First-principles data

BNbO4 (space group F-43m), (1 1 0) surface plane, 5.4 Å thin film by vdW-DF2 (remark: doubtful: it includes the strain energy of another functional's geometry) -> surface formation energy 1.99 J/m²
MgCu2SiS4 (space group I-42m) by DFT (LDA) (remark: doubtful: it includes the strain energy of another functional's geometry) -> formation energy per atom -0.83 eV per atom
MnAu2Zn, (110)-oriented film, ~9 Å thick, outermost Au replaced by Pd by DFT-PBEsol -> electron work function 4.60 eV
Ga2NP (space group Pmc21), (1 1 0) surface plane, 6.1 Å thin film by r²SCAN+D3(BJ)-ATM -> electron affinity χ 3.56 eV
Ba2FeBiO6 (space group I4/mmm), neutral interstitial H atom, supercell size: 30 atoms, reference: pure elements by DFT (r2SCAN) (remark: not the ground state) -> defect formation energy -0.56 eV
ZrPtAl (space group P-62c) by DFT (LDA) (remark: doubtful: the average over energy may be far from the value at the Fermi level itself, and can even change the other way) -> average DOS within approximately ±0.4 eV of the Fermi level 0.478 states/eV per atom
LaSeCl (space group Pnma), (1 0 0) surface plane, 18.8 Å thin film by SevenNet-l3i5 (machine-learned potential) -> surface formation energy 0.57 J/m²
NbNi2Al (space group P4/mmm), (110) surface, 13.7 Å film by DFT (r2SCAN) -> electron work function 4.43 eV